DFT results

HSE12s run on tetragonal Si₅CGe₄ (I-4m2) finished: V/N = 18.7 Å³/atom
PBEsol+SOC run on rhombohedral sodium silver scandium chloride Na₂AgScCl₆ (R-3) finished: calculated E_gap = 2.82 eV
PET-OMat-S (machine-learned potential) run on hexagonal ZnSc₄C₂S (P-6m2) finished: stiffness matrix element C44 = 38.56 GPa, Poisson's ratio ν_H in the Hill approximation = 0.232, longitudinal wave velocity of the polycrystalline aggregate = 6.335 km/s, speed of sound (shear waves, polycrystal) = 3.742 km/s, Θ_D (elastic) = 484.7 K
PET-OMat-S+D3(BJ) (machine-learned potential) run on rhombohedral Y₂SH₄ (R-3m) finished: ΔE_f = -1.16 eV atom⁻¹
DFT-PBEsol run on tetragonal Ta₂Si (ditantalum silicide) (I4/mcm), +2.4% uniaxial strain along [100] finished: average DOS within approximately ±0.2 eV of the Fermi level = 0.556 states/eV per atom, strain energy per atom = 6.486 meV atom⁻¹, stress along the uniaxial loading direction (positive for tension) = 5.603 GPa
vdW-DF3-opt2 run on tetragonal Ir₆SiGe (I-42m) finished: ΔE_f = -0.21 eV atom⁻¹
MACE-MPA-0 (machine-learned potential) run on tetragonal strontium copper ruthenium germanide SrCuRuGe₂ (I-4m2) finished: VRH shear modulus G = 34.81 GPa, Hill Young's modulus E_H = 88.60 GPa, stiffness matrix element C11 = 122.1 GPa, stiffness matrix element C12 = 30.98 GPa, stiffness matrix element C13 = 51.51 GPa, stiffness matrix element C33 = 78.10 GPa
r2SCAN+SOC run on orthorhombic Mo₂AsP (Pmc2₁) finished: average DOS within approximately ±0.2 eV of the Fermi level = 0.516 states/eV per atom
TASK run on monoclinic Si₂Te₃S (C2) finished: electron effective mass m* = 0.86 m_0
DFT-PBEsol run on orthorhombic Cd₃S₂Se (Immm) finished: lowest q = 0 optical phonon frequency ν_opt (minus sign if imaginary) = 53.72 cm⁻¹
SevenNet-l3i5 (machine-learned potential) run on NiAg2SnTe4 (I-42m) finished: B_0 = 47 GPa
LAK run on tetragonal Nb-Zn-Ga compound NbZn₂Ga (P4/mmm) finished: average DOS within approximately ±0.2 eV of the Fermi level = 0.190 states/eV per atom, mean carrier speed at the Fermi energy = 8.155 10⁵ m/s
GW (G0W0 from r2SCAN) run on monoclinic indium gallium selenide InGaSe₃ (Cc) finished: calculated E_gap = 2.03 eV
hybrid DFT (HSE06) run on CaCu (Cmcm), on the lattice of SrCu (remark: without LO-TO splitting) finished: ω_max(Γ) = 149 cm⁻¹
rev-vdW-DF2 run on hexagonal Y-Mg compound Y₅Mg (P-6m2), on the lattice of Ca5Mg finished: average DOS within approximately ±0.2 eV of the Fermi level = 2.106 states/eV per atom
DFT-PBEsol run on KRhS2 (R-3m) (remark: doubtful) finished: orientationally averaged electronic relative permittivity ε_r,∞ = 10.30, direction-averaged lattice contribution to the thermal conductivity at 300 K = 11.91 W/m-K, 300 K lattice thermal conductivity (LTC) transverse to the c axis = 15.72 W/m-K, lattice thermal conductivity parallel to c (300 K) = 4.281 W/m-K, directionally averaged lattice thermal conductivity at 300 K without isotope scattering = 12.09 W/m-K, static refractive index n(0) averaged over directions = 3.209